Simulation summary

| crystal | symmetry | system | theory | remark | result |
|---|---|---|---|---|---|
| Ru | P63/mmc | free-standing 1.07 nm thick (0001) film, 5 atomic layers, with 7.9 F atoms/nm² adsorbed in an ordered layer on the top face, 300 K, current along [1-100] | PBEsol on rescaled r2SCAN geometries | not checked against measurements | width-normalized ballistic conductance 20.4 G₀/nm; ballistic electrical conductance divided by cross-section area 1.49 ×10¹⁵ S/m²; ratio of ballistic conductance per cross-sectional area to that of the bulk 1.05; fraction of bulk conductivity at the same constant scattering time 0.789; ballistic conductance ratio G/G$_{clean}$ (same crystallographic direction) 0.836 |
| layered hexagonal (held flat) Al0.67Sc0.33N with B on 8.33% of the cation sites | - | clamped to the wurtzite phase's (0001) plane at +2% biaxial strain, one quasi-random Al28Sc16B4N48 cell | LDA | not checked against measurements | relative energy (wurtzite film = 0) 99.9 meV per formula unit |
| zinc-blende gallium(III) phosphide | #216 | complex of Si on the Ga site and H at an interstitial site ($\mathrm{Si_{Ga}}$–$\mathrm{H_{i}}$), in its lowest form at each charge | r2SCAN | the pair may not be bound; not checked against measurements | relaxation volume in charge state +2 with the Fermi level at the valence band maximum 10.1 Å3; ΔV$_{rel}$ (q = +2, E$_F$ = E$_C$) 4.0 Å3; lowest (most negative or least positive) strain derivative of the formation energy among defect orientations, (001) biaxial tension, charge state +2, Fermi level at the valence band maximum -81 meV/%; (dE_f/dε_∥)_max over orientations, (001) biaxial strain, tension positive, q = +2, E$_F$ = E$_{VBM}$ -55 meV/%; minimum ∂E$_{form}$/∂ε over orientations, uniaxial tension along [110] with lateral relaxation, charge state +2, Fermi level at E$_v$ -63 meV/%; max. dE_f/dε over orientations (uniaxial stress ∥ [110], tensile ε > 0, q = +2, E$_F$ = E$_{VBM}$) -15 meV/% |
| the reaction Cu(hfac)2* → Cu(CF3C(O)CC(CF3)O)(hfac)* + H* on Al-terminated θ-CuAl2(001) precovered with 0.5 hfac per nm² | - | 1.83 nm² cell, hfac: hexafluoroacetylacetonate | harmonic transition-state theory on rev-vdW-DF2 | this method missed its lab check on clean surfaces' barriers; the surface itself rearranges; may be too fast, as any rise to the separated fragments isn't counted | log10 of the reactive sticking coefficient at 300 °C, neglecting site blocking by the layer 0.0 |